PBE gives LaCo2Ni3 (space group P6/mmm) a formation energy from the elements of -0.12 eV/atom.

HSEsol predicts that Al2BeSe4 (space group R3m) has a formation energy from the elements of -0.92 eV/atom.

r2SCAN+U predicts that OsCrLaNaO6 (space group P2_1) has a formation energy from the elements of -2.35 eV/atom.

r²SCAN gives CsSnPO4 (space group P-3) a formation energy from the elements of -2.12 eV/atom.